Within scalar-relativistic MP2, an isolated pair of neutral S and Te atoms (lowest electronic state found, relative to the separate atoms) (remark: not checked against measurements; the basis may hold a barely bound electron too tightly) is found to have an interaction energy ΔE_int at 0.4 Å of 2803.7 eV.
Within HSE06+rVV10 on r2SCAN+rVV10 geometries, Ca adatom on free-standing 1H-WSe₂ monolayer with a W monovacancy (remark: not checked against measurements; a trap on the path costs more to leave; from below, a trap on the path costs more to leave; assumes that the spin changes freely; leaving the opening costs more) is found to have an energy barrier for penetration through the sheet from above, measured from the landing site of 0.33 eV and a through-sheet diffusion barrier from below, starting at the landing site of 0.33 eV.